{"formula": "a free-standing (112) film of 8 cation layers cut from tetragonal (P42/nmc) HfO2", "case": "indexed on a 3.6 × 3.6 × 5.2 Å cell, with 2 × (O replaced by 2 F) on each face per 36 Å² cell", "xc": "one-shot HSE06 on r2SCAN+rVV10 orbitals and geometries", "remark": "not checked against measurements; the bare film is only metastable; it may have no barrier to the lower form; only metastable", "energy of the exchange reaction between the bare film and HF, evolving H₂O, per O replaced by 2 F (negative if exothermic) [eV]": -2.701, "ionisation energy minus that of the adsorbate-free film (taken from the bulk valence band edge, mean of both sides) [eV]": 3.29}